First-principles data

1. triclinic Ca2Bi10O17 [P1]: r²SCAN and r²SCAN+rVV10 max. EO coefficient rij 3.19 pm/V, max. electro-optic FOM (n³r) 40.7 pm/V, maximum electro-optic figure of merit n³r/ε (ε along the field) 1.27 pm/V
2. tetragonal CdBeS2 [I-42d], mobile holes (h⁺): r²SCAN+SOC thermopower at 900 K for a doping level of 1e+18 cm⁻³ 753 uV/K, thermopower at 900 K for a doping level of 1e+19 cm⁻³ 555 uV/K, thermopower at 900 K for a doping level of 1e+20 cm⁻³ 360 uV/K, thermopower at 900 K for a doping level of 1e+21 cm⁻³ 180 uV/K
3. cubic Ba2ZnTeO6 [Fm-3m], electrons as charge carriers: HSE06+SOC thermopower at 900 K for a doping level of 1e+18 cm⁻³ -460 uV/K, thermopower at 900 K for a doping level of 1e+19 cm⁻³ -266 uV/K, thermopower at 900 K for a doping level of 1e+20 cm⁻³ -102 uV/K
4. monoclinic SrCuScSe3 [P21/m]: DFT (r2SCAN) ωLO,max 283 cm-1